Within B3LYP-D4/C-PCM with no outer waters, aqueous [VF3(H2O)3]⁺ (octahedral, doublet) is found to have a shortest vanadium–fluorine bond length of 1.758 Å, a length of the longest vanadium–fluorine bond of 1.780 Å, a d<sub>min</sub>(V–OH2) of 2.012 Å and a longest V–O(H2O) bond of 2.110 Å.